Simulation summary

gallium zinc oxide (amorphous, 1 Ga per 5 Zn), O atom (bonded to 4 Zn; 3.12 Å from the defect) at an O vacancy holding one H (charge +1; as H on metal; the missing O was bonded to 5 Zn; nearest metals Zn at 1.9 Å, Zn at 2.3 Å, Zn at 2.3 Å, Zn at 2.4 Å and Zn at 2.7 Å) / r²SCAN (remark: not checked against measurements; a learned potential made the glass; without the cell's charged background, about 0.2 eV higher per unit of positive charge; with the core hole its sign may differ) / ΔEB(O 1s, initial state) with respect to the pristine-film O average -0.18 eV / initial-state chemical shift of the O 1s XPS binding energy from the same atom's defect-free value -0.15 eV
hydroxylated monoclinic HfO2(-111) with terminal and bridging OH densities of 2.3 and 2.3 nm⁻² respectively, gain peak (mostly the O-H stretch of hydrogen-bonded OH bonded to two Hf; the lower in wavenumber of 2 such) in the infrared difference spectrum (after less before, reacting groups only, field normal to the surface, 20 cm-1 line width) of the step O-H* + MoOCl4 → O-MoOCl3* + HCl, 1.3 nm² cell / r2SCAN+rVV10 (remark: such values missed their lab check in r2SCAN+rVV10; other bonds also changed, which the equation doesn't show; the product may have lower forms) / vibrational frequency in the harmonic approximation 3398 1/cm
Pt_Si–H complex near the SiO2/Si(001) interface (model 3), 3.4 Å into the Si from interface 1 / r²SCAN (remark: one site in one model; one charge is only metastable; not checked against measurements) / Fermi energy relative to the Si VBM at which charge states -1 and -2 are equally stable 1.01 eV
amorphous SiO2 with a surface OH density of 4.1 nm⁻², band of the O-H stretch of hydrogen-bonded OH bonded to Si (the higher in wavenumber of 2 such; one mode per cell) at the reacting site before the step O-H* + SiMe3(OEt) → O-SiMe2(OEt)* + CH4, 1.5 nm² cell / PBEsol (remark: such values missed their lab check in r2SCAN+rVV10; one small patch, and a learned potential made the glass) / vibrational frequency in the harmonic approximation 3364 1/cm
O vacancy with added H and F near the interface of SiO2 on the polar faces of 4H-SiC, 0.9 Å into the amorphous SiO2 from interface 1, the Si face, (0001), of 4H-SiC against SiO2 / r²SCAN (remark: one site in one model; one charge is only metastable; its depth differs with its charge; the same calculation in HSE06 missed its lab check) / thermodynamic transition level ε(+1/0) relative to the 4H-SiC valence band maximum -0.29 eV
Pt(111) surface, no adsorbates or surface termination groups, reaction Br* + H* → HBr (ligand's removal by adsorbed hydrogen; following HBr → Br* + H*), 1.07 nm² cell / r2SCAN+rVV10 (remark: its electronic state is in doubt) / ΔZPE of reaction (to separated products) -0.05 eV
short-circuited Pt(111)/wurtzite Al0.67Sc0.33N(0001)/Pt(111) capacitor, 8 cation planes thick, ordered alloy with zigzag chains of the rarer cation, fcc Pt strained to fit the film, abrupt single-domain model, with Ta in place of the metal of the electrode's first plane at its top interface, polarized toward the top interface, at the interface that the polarization points away from / r2SCAN+rVV10 (remark: not checked against measurements; an electrode reconstructed) / interlayer spacing between the last cation layer of the film and the first electrode layer 2.57 angstrom / interface-plane rumpling on the electrode side 0.41 angstrom / QTAIM charge per unit area on the closer half of the electrode 0.15 e/nm² / average net charge on the film's outermost nitrogen atoms from Bader analysis -1.82 e / Δz_max of the film's N beyond its outermost cations 0.50 angstrom
rhombohedral LAO, vacancy on the lanthanum sublattice (V_La), net spin 1 μB at charge -2 and 0 μB at charge -3 / HSE06 / configuration coordinate displacement ΔQ for the -2/-3 transition 4.41 amu^½ Å / maximum atomic displacement between charge states -2 and -3 0.21 angstrom
an intermediate of the gas-phase ligand exchange HfH(CH3O)3 + BH3 → HfH2(CH3O)2 + BH2OCH3, singlet, with both the old and the new bonds / PW6B95-D3(BJ)//ωB97X-D3(BJ) (remark: not checked against measurements) / enthalpy relative to the separated reactants at 298 K -128.7 kJ/mol
InGaZnO4 (amorphous), Ga atom (bonded to 4 O; 3.64 Å from the defect) at an O vacancy holding two H (charge 0; as one H on metal and a hydroxyl; the missing O was bonded to 3 In; nearest metals In at 2.0 Å, In at 2.2 Å, In at 2.3 Å, Zn at 3.0 Å and In at 3.2 Å) / r²SCAN (remark: not checked against measurements; a learned potential made the glass; includes a lasting rearrangement of the glass; with the core hole its sign may differ) / ΔEB(Ga 1s, initial state) with respect to the pristine-film Ga average 0.19 eV / initial-state chemical shift of the Ga 1s XPS binding energy from the same atom's defect-free value 0.15 eV
amorphous In-Ga-Zn oxide (In:Ga:Zn = 2:3:1), O atom (bonded to 1 Ga and 2 Zn; 3.44 Å from the defect) at an O vacancy (charge 0; the missing O was bonded to 1 In and 2 Ga; nearest metals Ga at 1.6 Å, In at 1.7 Å, Ga at 2.8 Å, Ga at 3.2 Å and Ga at 3.6 Å) / LAK on r2SCAN geometries (remark: such values missed their lab check; a learned potential made the glass; includes a lasting rearrangement of the glass) / C_Q (e²qQ/h) of ¹⁷O 3.54 MHz
adsorbate-free Cu (110) facet, surface Cu atom (bonded to 11 Cu, and to Si of the adsorbate; 1.1 Å below the adsorbate-free surface's top heavy atom) beside the adsorbed product of the step SiH4 → SiH3* + H*, coverage 0.93 per nm² / PBEsol ΔSCF on r2SCAN+rVV10 geometries (remark: its lab check passed, but had no case like this; the product may have lower forms) / Cu 2p3/2 BE (vs. EF, one-point calibration to experiment) 933.05 eV / ΔBE(Cu 2p3/2) vs. the substrate peak 0.24 eV